crystal  system  method  remark  result
pristine Mo(110) compared to a-SiO2 with a surface OH density of 4.1 per nm²  initial uptake of Mo(CO)6 after the inhibitor 2,2,6,6-tetramethyl-3,5-heptanedione (enol) (100 Pa; a layer with a one-molecule gap in each cell wherever it stays), precursor pressure of 10 Pa  transition-state theory on r2SCAN+rVV10 (no better than guessing on published processes)  this method missed its lab check on sticking probabilities; first steps on ideal surfaces, not a film's selectivity; one patch of a glass that a learned potential made; the slab has a lower form; this approach missed its lab check on selectivity; uptake on Mo(110) may be too high; uptake on SiO2 is rough  log10 of the uptake rate on Mo(110) over that on SiO2 (150 °C) 9.9; log10 of the uptake rate on Mo(110) over that on SiO2 (250 °C) 11.0; log10 of the uptake rate on Mo(110) over that on SiO2 (350 °C) 9.9
surface reaction TaHF4* + H* → TaF4* + H2* on the Al-terminated Al3Ta(110) surface  -  RPBE//rev-vdW-DF2  this method puts whole depositions too far uphill  reaction energy (each species adsorbed separately) -0.02 eV
dual cation-doped m-ZrO2 (P21/c) with Y on 6.25% and Ga on 6.25% of cation sites and charge-compensating vacancies on 3.12% of O sites  zero stress, one Zr28Y2Ga2O62 special quasirandom structure (SQS)  HSE06  not checked against measurements  calculated band gap (counting any defect levels) 5.2 eV
gas-phase abstraction Ru(PhEt)(chd) + CH3 → Ru(cyclo[C(CH2CH2)CHCHCHCHCH])(chd) + CH4  PhEt: ethylbenzene, chd: 1,3-cyclohexadiene  r2SCAN-D4//ωB97X-D3(BJ)  the same calculation in ωB97M-V missed its lab check on transition metals' reaction enthalpies  reaction enthalpy at 298 K -17.5 kJ/mol